RPBE//rev-vdW-DF2 gives a COD overlayer on Ir(111) (1.61 nm² cell, cod: 1,5-cyclooctadiene) (remark: not checked against measurements) a mean adsorption energy per adsorbate (negative if bound) (0.6 per nm²) of -0.01 eV, a mean adsorption energy per adsorbate (negative if bound) (1.2 per nm²) of 0.15 eV, a mean adsorption energy per adsorbate (negative if bound) (1.9 per nm²) of 0.25 eV, a mean adsorption energy per adsorbate (negative if bound) (2.5 per nm²) of -0.01 eV and a mean adsorption energy per adsorbate (negative if bound) (3.1 per nm²) of 0.12 eV.
PBE0-D3(BJ)//ωB97X-D3(BJ) predicts that the gas-phase dissociative electron attachment e⁻ + Me-amd → CH3NC(CH3)N + CH3⁻ (parent molecule: the neutral radical of the N,N'-dimethylacetamidinato ligand) (remark: not checked against measurements) has a thermochemical threshold energy at 0 K of 3.21 eV.
transition-state theory on ωB97M-V//r2SCAN+rVV10 predicts that the reaction O-[C3H9Si]* + MoO2Cl2 → O-MoOCl2(O[C3H9Si])* at a full inhibitor layer of (dimethylamino)trimethylsilane (bound by SiMe3(NMe2) + H* → SiC3H9* + C2H7N; 3.4 per nm²) on amorphous TiO2 with 4.1×10¹⁴ OH/cm² (1.46 nm² slab cell, gas phase at 10 Pa) (remark: not checked against measurements; one patch of a glass that a learned potential made; the product can fall back, so it assumes a further step that takes 1 s; with estimated vibrations) has a log10 of the net rate per site in s⁻¹, ignoring competing reactions (250 °C) of -9.8, a log10 of the net rate per site in s⁻¹, ignoring competing reactions (400 °C) of -10.4 and a log10 of the net rate per site in s⁻¹, ignoring competing reactions (550 °C) of -11.1.
r2SCAN+rVV10 gives the reaction Si-O + HF → Si-F + H-O of one molecule with one Si-O bond in methylated silica glass (SiCOH) with equal numbers of methyl groups and Si atoms (simulation cell Si22C22O33H66) (product, one typical site with d(Si–O) = 1.63 Å and ∠Si–O–Si = 133° before reaction, attacked Si bound to 3 O + 1 C, leaving O to 2 Si) (remark: the glass is a bond-switching model) a distance from the attacked Si to the leaving O of 3.26 Å, a distance from the attacked Si to the molecule's F of 1.60 Å, a distance from the molecule's F to the transferred H of 2.97 Å and a distance from the leaving O to the transferred H of 0.97 Å.
HSE06-D3(BJ)//r2SCAN+rVV10 gives Mo(CO)6 adsorbed on amorphous SiO2 with 4.1×10¹⁴ OH/cm² (1.45 nm² supercell) (remark: not checked against measurements; one patch of a glass that a learned potential made; the slab has a lower form) a molecular adsorption energy (negative if bound) of -0.89 eV.
harmonic free energies on r2SCAN+rVV10//rev-vdW-DF2 predicts that an atomic O adlayer on the Ni/Si-terminated NiSi(010) surface (b < a < c) (surface cell area 1.16 nm²) (remark: not checked against measurements; rough, and ignores reactions; a lower bound, as no denser layer was counted) has an equilibrium coverage (200 °C, under 10 Pa of O2) of 17.3 per nm², an equilibrium coverage (300 °C, under 10 Pa of O2) of 17.3 per nm² and an equilibrium coverage (400 °C, under 10 Pa of O2) of 17.3 per nm².
ωB97M-V//r2SCAN+rVV10 predicts that SO2 adsorbed on bare monoclinic HfO2(-111) (coverage 0.76 per nm², intact) (remark: not checked against measurements) has an adsorption energy (negative if bound) of -2.56 eV.
ωB97M-V//r2SCAN+rVV10 predicts that the reaction Ge-H* + GeH4 → Ge-GeH3* + H2 on H-passivated Ge(100)-2×1 with each dimer atom bonded to one H (1.28 nm² supercell) (remark: r2SCAN+rVV10 missed its lab check on barriers; other bonds change too) has an activation barrier (from the adsorbed state) of 2.31 eV and a transition-state energy (relative to the separated reactants) of 2.03 eV.
B3LYP-D4/C-PCM gives the second transition state in the aqueous cleavage of the Si-O bond of Si(CH3)3-OSi(CH3)3 by OH⁻ (3 further explicit waters, etchant at 1 mol/L, associative path; at this point: Si-O breaks) a Si-O distance (bond to the leaving group) of 2.251 Å and a magnitude of the imaginary frequency of 102 cm-1.
RPBE ΔSCF on r2SCAN+rVV10 geometries predicts that a Cl atom (bonded to Ta, and to Ru of the surface; one of 4 alike) of intact adsorbed TaCl5 on bare (110) face of RuAl (surface coverage 1.00 nm⁻²) (remark: its lab check passed, but had no case like this; at best metastable, as a reacted form is lower) has a core-level Cl 2p3/2 binding energy (from the Fermi level, calibrated to one measured line) of 198.81 eV.
DFT (LDA) predicts that charge-compensated Y/Sc co-doped polar orthorhombic Hf0.5Zr0.5O2 (Pca2_1) with Y on 3.12% and Sc on 3.12% of cation sites and vacancies on 1.56% of O sites (zero stress, single Hf15Zr15YScO63 SQS, homogeneous polarization switching via the tetragonal phase) (remark: not checked against measurements) has a switching barrier of 41.1 meV per formula unit, an energy of the reversed state relative to the start, with the dopants left in place of 9.0 meV per formula unit and a spontaneous polarization (half the charge switched along c) of 52.2 μC/cm².
optB88-vdW//r2SCAN+rVV10 gives the reaction [C5H7O2]* + MoCl5 → Cl* + [C5H7O2]MoCl4* at a full inhibitor layer of acetylacetone (enol) (bound by Hacac → C5H7O2* + ½ H2; 2.5 per nm²) on bare Ru(0001) (1.57 nm² cell) (remark: not checked against measurements) a reaction energy (from the separated reactants to the adsorbed products) of -2.19 eV.